Simulation summary

At the r²SCAN+rVV10 level, a lone Zn ad-atom on Ag(100) shows an energy change on exchange with a surface atom of 0.162 eV.
At the HSE06 ΔSCF level, an O atom (bonded to 2 Si at 1.62 Å with an angle of 132°; 3.2 Å from the defect's centre; 4.8 Å into the amorphous SiO2 from the other interface) at interstitial H (charge -1; 3.8 Å into the amorphous SiO2 from the interface) in a stack of model structure 2 for the SiO2-on-Si(001) system (remark: atoms' shifts narrowly missed their lab check; one small model of the interface) shows a core-level O 1s binding-energy shift (relative to the same atom without the defect) of -0.51 eV.
At the rev-vdW-DF2 level, the reaction Ir(EtCp)* → Ir* + (EtCp)* on Ir(100) (remark: this method missed its lab check; DFT didn't follow the whole path) shows an activation barrier from the adsorbed reactant of 1.56 eV.
At the HSE06 on r²SCAN geometries level, a Ga atom (bonded to 4 O at 1.86 to 1.89 Å) in In-Ga-Zn oxide (amorphous, 5:1:3 metal atomic ratio) (pristine structure from quench run 6) (remark: such values missed their lab check; a learned potential made the glass) shows a quadrupole coupling C_Q of ⁷¹Ga of -9.2 MHz.
At the HSE06 on r²SCAN geometries level, a Ga atom (bonded to 4 O; 2.83 Å from the defect) at interstitial H (charge +1; as a hydroxyl; nearest metals In at 2.5 Å, In at 2.6 Å, In at 2.6 Å, In at 2.7 Å and Ga at 2.8 Å) in In-Ga-Zn oxide (amorphous, 4:1:1 metal atomic ratio) (remark: such values missed their lab check; a learned potential made the glass) shows a quadrupole coupling C_Q of ⁷¹Ga of -7.8 MHz.
According to r²SCAN-D4//ωB97X-D3(BJ), the gas-phase abstraction Pt(CH3)3Cp + O → Pt(CH2)(CH3)2Cp + OH (remark: the same calculation in ωB97M-V missed its lab check on transition metals' reaction enthalpies) has a reaction enthalpy at 298 K of -39.5 kJ/mol.
According to transition-state theory on HSE06-D3(BJ)//r²SCAN+rVV10 with a ωB97M-V cluster correction, the reaction N-H* + SiH2Me2 → N-SiHMe2* + H2 (first ligand exchange) on β-Si3N4(0001) with 6.0 NH2 and 6.0 NH per nm² (1.50 nm² cell) (remark: r2SCAN+rVV10 missed its lab check on barriers) has a log10 of the rate of crossing the barrier in s⁻¹ (from the gas at 1 Torr, per free site, 100 °C) of -14.6, a log10 of the rate of crossing the barrier in s⁻¹ (from the gas at 1 Torr, per free site, 200 °C) of -11.4, a log10 of the rate of crossing the barrier in s⁻¹ (from the gas at 1 Torr, per free site, 300 °C) of -9.2, a log10 of the rate of crossing the barrier in s⁻¹ (from the gas at 1 Torr, per free site, 400 °C) of -7.7, a log10 of the rate constant of crossing the barrier in s⁻¹ (from the adsorbed state, 100 °C) of -7.8 and a log10 of the rate constant of crossing the barrier in s⁻¹ (from the adsorbed state, 200 °C) of -3.6.
According to r2SCAN meta-GGA, titanium-doped ZrO2 in the polar Pca2_1 phase, Ti on 12.5% of cation sites (uniform switching with polar-spacer interchange, (111) film, ε_biax = 0%, one quasirandom Zr28Ti4O64 cell) (remark: the same calculation in r2SCAN+rVV10 missed its lab check; real films switch at far lower fields) has an intrinsic coercive field from the path's steepest slope (forward) of 6.1 MV/cm and an intrinsic coercive field from the path's steepest slope (backward) of 6.5 MV/cm.
At the r2SCAN meta-GGA level, an In atom (bonded to 6 O at 2.11 to 2.31 Å) in amorphous In-Ga-O with In:Ga = 2:1 (pristine structure from quench run 5) (remark: such values missed their lab check, which had only other elements; a learned potential made the glass) shows a quadrupole coupling C_Q of ¹¹⁵In of 168 MHz and a field-gradient asymmetry η of 0.24.
At the G0W0 from r²SCAN + r²SCAN relaxation energies level, the point defect F_As in InAl3As4 in P-43m, No. 215 (ordered alloy) (remark: not converged with the cell's size; not checked against measurements) shows a transition level above valence band (+2/0) of 0.68 eV.
At the DD-PBE0 level, Cl_i in a-In-Ga-Zn-O (In:Ga:Zn = 5:1:6) (site average) (remark: a learned potential made the glass; not checked against measurements; a lower hop is often missed; one hop doesn't show how mobile it is) shows a lowest single-hop barrier (charge -1, Cl moves to another place) of 1.58 eV.
At the HSE06 (relaxed in HSE06) level, F on O's site in amorphous Ga-Zn oxide (Ga:Zn = 1:2) (at an O site originally bonded to Zn at 1.95 Å, Zn at 1.97 Å, Zn at 2.00 Å, Zn at 2.02 Å) (remark: a learned potential made the glass; not checked against measurements; one site in one model; includes a lasting rearrangement of the glass) shows a Fermi level, counted upwards from the conduction band minimum, at which the ion takes two electrons and parts into a neutral O vacancy and a distant ion (charge +1) of 0.82 eV.
According to PBEsol ΔSCF on r²SCAN+rVV10 geometries, a Cl atom (in Cl4Ta; bonded to Ta) of the adsorbed product of the step TaCl5 → TaCl4* + Cl* on adsorbate-free Ru (0001) facet (0.99 nm⁻² coverage) (remark: not checked against measurements; the product may have lower forms) has a core-level Cl 2p3/2 binding-energy shift (relative to Cl bonded to Ta in gaseous TaCl5, a mean over 5 such atoms, after adding the adsorbate-free surface's work function) of -2.30 eV.
At the r²SCAN on r²SCAN+rVV10 geometries level, a Si atom (bonded to 3 C and Cl) of intact adsorbed SiMe3Cl on bare hexagonal La2O3(0001) surface (0.83 nm⁻² coverage) (remark: at best metastable, as a reacted form is lower; a little less sure, as it converged slowly) shows a Bader charge of Si (with the core hole, counting its charge) of 1.83 e and an adsorbate's gain of Bader electrons with the core hole (which overstates the charge transfer) of 0.11.
According to r2SCAN meta-GGA, one impact of a neutral 25 eV Br atom on bare monoclinic HfO2(-111) (incident along the normal, aimed at a point 0.1 Å from the highest Hf atom, on a line that passes 1.69 Å from O at the top and 0.10 Å from Hf 0.9 Å below the top, slab at 0 K, at the moment of the greatest force on the projectile) (remark: not checked against measurements; one trajectory, not a mean) has a potential energy (relative to the slab at rest and the projectile far away) of 17.65 eV.
According to HSE06 hybrid DFT, a B_Si-Li_i pair in alpha-quartz silica (charge +1, spin 1/2, about C1 symmetry, nucleus: Li with 4 O at 1.90 to 2.07 Å, part of the defect, 1.9 Å from the atom with the most spin) has a principal ⁷Li hyperfine value (smallest in size) of 2.97 MHz, a principal ⁷Li hyperfine value (middle in size) of -6.33 MHz and a principal ⁷Li hyperfine value (largest in size) of -7.14 MHz.
At the DD-r²SCAN level, the point defect Hg_Al in α-alumina in R-3c, No. 167 (M_tot = 0 μ_B at q = -1, M_tot = 1 μ_B at q = -2) (remark: such barriers missed their lab check, and real ones can be far lower) shows a Marcus capture barrier (electron capture at charge -1) of 0.01 eV.
According to optB86b-vdW on r²SCAN geometries, Sb on Ti's site in Ti2CN in I41/amd (an ordered alloy) (remark: not checked against measurements) has a solution energy (against bulk Sb and bulk Ti) of 7.45 eV.
According to DD-PBE0 on HSE06 geometries, the point defect Ba_Zr in baddeleyite (zirconia) (charge -1, spin 1/2, about C1 symmetry, nucleus: Zr with 7 O at 2.02 to 2.35 Å, 2.14 Å from the atom with the most spin) (remark: this charge is never the stable one; the isotropic part lacks core polarization) has an axial ⁹¹Zr hyperfine coupling b (A∥ = a + 2b) of -2.24 MHz.
At the r²SCAN+rVV10 level, a Ru atom (bonded to 6 C, and to 4 Rh of the surface) of intact adsorbed RuCp2 on adsorbate-free Rh (111) facet (1.01 nm⁻² coverage) (remark: partly dissociated, with a bond stretched by over 18%; at best metastable, as a reacted form is lower) shows a shortest bond length Ru-C of 2.16 Å, a longest bond length Ru-C of 2.27 Å, a shortest bond length Ru-Rh (to the surface) of 2.44 Å, a longest bond length Ru-Rh (to the surface) of 3.09 Å and a height above the adsorbate-free surface's top heavy atom of 2.0 Å.
At the optB88-vdW//rev-vdW-DF2 level, the reaction Al(dmap)* → Al* + dmap* on Al-terminated Ni2Al3(10-11) (dmap: 1-dimethylamino-2-propoxide) (remark: the same calculation in rev-vdW-DF2 missed its lab check; DFT didn't follow the whole path) shows an activation barrier from the adsorbed reactant of 0.70 eV.
According to DD-PBE0 on HSE06 geometries, the point defect Os_Si in 4H-silicon carbide in P6_3mc, No. 186 (4H polytype, charge +2, spin 1, on the quasi-cubic site of Si, about C3v symmetry, nucleus: Si with 4 C at 1.87 to 1.94 Å, 3.16 Å from the atom with the most spin, mean of 9 alike) (remark: the isotropic part lacks core polarization) has an isotropic ²⁹Si hyperfine coupling a of -16.8 MHz and an axial ²⁹Si hyperfine coupling b (A∥ = a + 2b) of -2.78 MHz.
According to HSE06 ΔSCF on r²SCAN geometries, the nearest metal to an H on metal at interstitial H (charge -1) in amorphous Ga-Zn-O with Ga:Zn = 2:1 (remark: not checked against measurements; a learned potential made the glass; without the cell's charged background, about 0.2 eV higher per unit of positive charge; some sites include a lasting rearrangement of the glass; most sites probably have a lower form) has a core-level Zn 2p binding-energy shift (relative to its element's mean in the defect-free film, lowest of 8 sites where that is Zn) of -0.38 eV and a core-level Zn 2p binding-energy shift (relative to its element's mean in the defect-free film, highest of 8 sites where that is Zn) of 0.77 eV.
At the r²SCAN+rVV10 level, a surface Al atom (bonded to F and 3 N; 1.7 Å below the adsorbate-free surface's top heavy atom) beside reacted SiH2Cl2 (split into ClH2Si (on Al and F) and Cl (on Al)) on AlN(0001), with three F for every four top Al atoms (coverage 1.00 per nm²) (remark: the slab has an unscreened polarization field; other products may be lower) shows a bond length Al-F of 1.65 Å, a shortest bond length Al-N of 1.91 Å and a longest bond length Al-N of 1.93 Å.
At the DFT (PBEsol) level, erbium- and tantalum-doped TiO2 anatase (1 Er and 1 Ta in place of titanium in 16 formula units) (most stable of the configurations tested, unstressed, P1 space group, axes in the ideal anatase setting with a ≤ b) (remark: not checked against measurements; the cell is polar, so this may be a frozen ferroelectric's response; includes local shifts around the defects) shows an ionic polarization from formal charges of 2.1 μC/cm².
At the r²SCAN+rVV10 level, a neutral Te atom on Si's site in (2×1) phase of Br-covered Si(001) (surface cell area 2.36 nm²) shows a mean length of the Te atom's bonds to the host (in the top atomic layer) of 2.72 Å, a mean length of the Te atom's bonds to the host (in the second atomic layer) of 2.70 Å, a mean length of the Te atom's bonds to the host (in the third atomic layer (between the dimer rows)) of 2.69 Å, a mean length of the Te atom's bonds to the host (in the fourth atomic layer (between the dimer rows)) of 2.71 Å, a mean length of the Te atom's bonds to the host (in the fourth atomic layer (under a dimer row)) of 2.65 Å and a mean length of the Te atom's bonds to the host (in the sixth atomic layer) of 2.67 Å.
According to PBEsol + Landauer transport, the fcc Al Σ3(112)[1-10] symmetric tilt GB with H solute (interstitial, 5.12 solute atoms/nm²) (remark: the same calculation in r2SCAN missed its lab check on pure metals' clean boundaries; the solute changed the boundary's structure; may not be converged) has a specific resistance added to the clean boundary's of 0.077 fΩ m², a specific resistance of 0.373 fΩ m², a mean electron reflection probability of 35.8 % and a Landauer conductance per area of 0.9596 ×10¹⁵ S/m².
According to r2SCAN meta-GGA, a Zn atom (with a share of the trapped electrons; neighbours O at 1.93, 1.98 and 2.05 Å; nearest metal In at 2.56 Å; 2.19 Å from the defect) at an O vacancy holding one H (charge -1; as H on metal; the missing O was bonded to 2 In, 1 Ga and 1 Zn; nearest metals Ga at 2.1 Å, In at 2.2 Å, Zn at 2.2 Å, In at 2.4 Å and Zn at 3.2 Å) in In-Ga-Zn oxide (amorphous, 1:3:2 metal atomic ratio) (remark: a learned potential made the glass; it may ionize in a larger cell; metals trap two of the electrons, and in HSE06 such forms are almost never as stable as charge +1) has a gain of s electrons in the atom's sphere (relative to the same atom without the defect) of 0.10.
At the G0W0@ωB97X-D3(BJ)//ωB97X-D3(BJ) level, gaseous NiF(acac) (name: (acetylacetonato)fluoronickel) (remark: not checked against measurements) shows a binding energy of occupied level 25 (counted from the highest, with levels of like energy grouped) of 14.8 eV, a binding energy of occupied level 26 (counted from the highest, with levels of like energy grouped) of 15.2 eV, a binding energy of occupied level 27 (counted from the highest, with levels of like energy grouped) of 15.3 eV, a binding energy of occupied level 28 (counted from the highest, with levels of like energy grouped) of 15.5 eV, a binding energy of occupied level 29 (counted from the highest, with levels of like energy grouped) of 15.5 eV and a binding energy of occupied level 30 (counted from the highest, with levels of like energy grouped) of 15.8 eV.
At the harmonic transition-state theory on rev-vdW-DF2 level, the reaction MoH2Cp2* → MoH2(Cp)* + (Cp)* on Mo(110) precovered with 11.4 NH per nm² (1.75 nm² surface supercell) (remark: this method missed its lab check on clean surfaces' barriers; may be too fast, as any rise to the separated fragments isn't counted) shows a log10 of the reaction probability per collision from the gas (300 °C, if the layer doesn't block it) of -13.7.
At the rev-vdW-DF2 level, O incorporated interstitially just under the mixed Al–Ru termination of RuAl(110) (4 O* per cell, areal density 5.3 nm⁻², weakest-binding one moved to its minimum-energy site 2.15–4.3 Å under the surface, other O* staying adsorbed) shows a vibrational frequency of O in the fixed host (lowest of three modes) of 365 cm⁻¹, a vibrational frequency of O in the fixed host (middle of three modes) of 447 cm⁻¹ and a vibrational frequency of O in the fixed host (highest of three modes) of 598 cm⁻¹.
At the r²SCAN+rVV10 level, ZrO2 (polar orthorhombic Pca2₁) doped with Zn on 3.12% of the cation sublattice and charge-balanced by vacancies on 1.56% of O sites (film constrained in plane to the (111) net of the polar phase, biaxially strained by 0%, own lowest-energy orientation, alloy modeled by one Zr31ZnO63 SQS) (remark: not checked against measurements) shows a shortest edge of the pseudocubic cell of 5.062 Å, a middle edge of the pseudocubic cell of 5.092 Å and a longest edge of the pseudocubic cell of 5.270 Å.